AM05 gives hexagonal RhCo$_{6}$Pt (P$\bar{6}$m2, no. 187) a total magnetic moment per atom of 1.41 μB/atom.